First-principles data

According to rigid-ion Morse (force field), BaZn2O3 (space group No. 71) (remark: doubtful: it relaxed to a cell whose proportions differ from the given one's by over 8%) has a volume of 12.9 Å³/atom.